Calculated properties

Crystal, Symmetry, Method, Volume per atom [Å^3/atom]
HfPI, "P3m1, No. 156", MACE-MPA-0+D3(BJ) (machine-learned potential), 28.1
InAlP2, "Pmc21, No. 26", PET-OMat-S+D3(BJ) (machine-learned potential), 22.7